Computed values

Hf2NiSi3 (space group Fmmm)
functional: WC
density of states within about 0.4 eV of the Fermi level: 0.263 states/eV per atom